Simulation summary

- TaMo₃W₄B₄ (Amm2, no. 38): BEEF-vdW DOS within ~0.4 eV of E_F 0.533 states/eV per atom
- BeAg₂SnSe₄ (I4̄2m, no. 121), B atom occupying a Be lattice site, 1 in 4: HSE06 theoretical E_LUMO − E_HOMO 0.000 eV
- AuSnSb (F4̄3m, no. 216), neutral Sn antisite on the Au site, 24-atom cell: HSE06 DOS within ~0.4 eV of E_F 0.301 states/eV per atom
- Sr₂Pb₄Te₃Se₃ (C2/m, no. 12): r2SCAN mean atomic volume 33.0 Å3/atom
- Hf₂TiCrN₄(100) slab (I4̄m2, no. 119), 8.8 Å film: HSE06 work function Φ 2.32 eV
- In6HgTe4 (P-1): HSE12 theoretical energy gap 0.00 eV
- Pd₈AuSn₆(112̄0) slab (R3̄, no. 148), 7.8 Å film: PET-OMat-S (machine-learned potential) γ_surf 0.98 J/m^2
- SrCaIr₂Si₂ (P4mm, no. 99), Co atom occupying an Ir lattice site, 1 in 8: PBEsol DOS within ~0.4 eV of E_F 0.501 states/eV per atom
- Cd₃Zn₁₃Au₂Se₁₂Te₆ (P1, no. 1), far pair: PBEsol theoretical widest gap in the density of states around E_F 0.452 eV, theoretical E_LUMO − E_HOMO 0.000 eV
- Li₂SrAsH (Cmcm, no. 63), neutral Sr vacancy, 40-atom cell, from the pure elements: PBEsol ΔE_f 3.51 eV
- RhIn₆ (P4/mmm, no. 123): LDA E_form -0.10 eV atom⁻¹
- Ni₅Al(101̄0) slab (P6̄2m, no. 189), 3.7 Å film: PBEsol net magnetic moment μ 0.40 μ_B/atom
- Mo3S5Te (Cm): HSE06+D3 theoretical energy gap 1.46 eV
- Cu₄As (I4/m, no. 87): rev-vdW-DF2 (remark: doubtful: it includes the strain energy of another functional's geometry) E_form 0.06 eV atom⁻¹
- La₂CuSn₆(010) slab (Amm2, no. 38), 4.5 Å film: HSE06 (remark: doubtful: it includes the strain energy of another functional's geometry) γ_surf 0.77 J/m^2
- Cu₄ZrS₄ (I4̄2m, no. 121): PBEsol C13 68.14 GPa, C33 120.5 GPa, C44 34.25 GPa, Voigt-Reuss-Hill Poisson ratio ν_VRH 0.315, polycrystalline longitudinal elastic wave velocity v_l 5.284 km/s, transverse elastic wave velocity in the polycrystal 2.744 km/s
- Ta₂Co (I4/mcm, no. 140), Pb atom occupying a Ta lattice site, 6.25% Pb: LAK DOS within ~0.4 eV of E_F 0.855 states/eV per atom
- Au₂ZnGeS₄ (Pmn2₁, no. 31): PBEsol conduction-band effective mass 0.36 m_e
- CdZn5S3Se3 (Cm), B substituting for Zn (site 3 of 5), 1 in 15: HSE06 theoretical widest gap in the density of states around E_F 2.399 eV, theoretical E_LUMO − E_HOMO 0.000 eV
- Ta16AgAu (C2/m): HISS DOS within ~0.4 eV of E_F 0.624 states/eV per atom
- Zr₃TaN₂(100) slab (Cmcm, no. 63), 11.4 Å film: HSE06 (remark: doubtful: it includes the strain energy of another functional's geometry) γ_surf 2.42 J/m^2
- Ba₂CuGa₃Ge₄ (P4̄m2, no. 115), La atom occupying a Ba lattice site, 10% La: HSE06 (remark: doubtful) DOS within ~0.4 eV of E_F 0.222 states/eV per atom
- MoPt₆Pd (P4/mmm, no. 123), neutral Pd antisite on the Mo site, 32-atom cell: HSE03 DOS within ~0.4 eV of E_F 0.872 states/eV per atom
- zinc-blende ZnS (F4̄3m, no. 216), Ge atom occupying a Zn lattice site, 1 in 16: LDA (remark: doubtful: it includes the strain energy of another functional's geometry) energy of substitution 2.34 eV